DFT results

Compound, Space group, Functional, Result
BaSc(PO4)2, #164, r²SCAN, formation energy -2.9 eV per atom
IrPdGe2, #11, r²SCAN, states at the Fermi level 0.21 per eV per atom
GaZr4Se8, #166, r²SCAN+rVV10, bulk modulus 28 GPa
wurtzite-stannite Cu2ZnSnS4, -, r²SCAN + SOC, r2SCAN gap with the coupling 0.39 eV
CsRb3Au2P2, Pm, r²SCAN+rVV10, formation energy -0.6 eV per atom
La2CoRuSi2, #115, r²SCAN, net magnetic moment 0.0 μB per atom
HfRh2Au, P4/mmm, r²SCAN, mean Bader charge (Hf) 1.84 e; mean Bader charge (Rh) -0.54 e; mean Bader charge (Au) -0.75 e
BaAuScTe3, #11, r²SCAN+rVV10 shifted to the HSE06 gap, calculated onset above band gap 0.32 eV; onset of direct absorption at 10 per μm 2.12 eV; direct absorption at 589 nm 9.4 per μm; efficiency of an ideal solar cell 0.5 μm thick by direct absorption 16.1 %